Simulation summary

compound; space group; case; method; remark; A_iso(¹⁷⁷Hf) [MHz]; ¹⁷⁷Hf anisotropic hyperfine parameter b (A∥ = a + 2b) [MHz]
ferroelectric orthorhombic HfO2; -; defect pair of Mg incorporated on the Hf sublattice and Ti incorporated on the Hf sublattice, charge -1, spin 1/2, about C1 symmetry, nucleus: Hf with 7 O at 2.02 to 2.25 Å, 2.25 Å from the atom with the most spin; DD-PBE0 on HSE06 geometries; "this charge is never the stable one; the electron may be partly the host's own; the isotropic part lacks core polarization"; -15.0; 0.29
hafnon (HfSiO4); -; Zn incorporated on the Hf sublattice, charge -1, spin 1/2, about Cs symmetry, nucleus: Hf with 8 O at 2.08 to 2.30 Å, 2.16 Å from the atom with the most spin; PBEsol on HSE06 geometries; "this charge is never the stable one; the isotropic part lacks core polarization"; -10.5; -0.48
HfZrO4; Pc; defect pair of Al incorporated on the Zr sublattice and N incorporated on the O sublattice, polar orthorhombic phase, Hf and Zr in alternate (001) planes, charge +1, spin 1/2, on the O site with 1 Hf and 2 Zr at a mean 2.11 Å, about C1 symmetry, nucleus: Hf with 6 O at 2.03 to 2.20 Å and 1 N at 2.34 Å, 2.34 Å from the atom with the most spin; r²SCAN on HSE06 geometries; the isotropic part lacks core polarization; -17.8; -0.70